Computed values

Task: estimate the r2SCAN meta-GGA result for YNi4As2 (No. 136).
Answer: occupation n_4d per Y atom 2.4, occupation n_3d per Ni atom 8.9, centre of gravity of the occupied Ni 3d states with respect to the Fermi energy -1.96 eV, occupation n_4s per As atom 1.5, centre of gravity of the occupied As 4s states with respect to the Fermi energy -12.49 eV and occupation n_4p per As atom 3.8

Task: estimate the r2SCAN meta-GGA result for Ce2Zn5Pb (No. 63).
Answer: occupation n_5d per Ce atom 2.7, centre of gravity of the occupied Ce 5d states with respect to the Fermi energy -2.05 eV, occupation n_4f per Ce atom 1.2, centre of gravity of the occupied Ce 4f states with respect to the Fermi energy -0.34 eV, occupation n_3d per Zn atom 10 and centre of gravity of the occupied Zn 3d states with respect to the Fermi energy -7.36 eV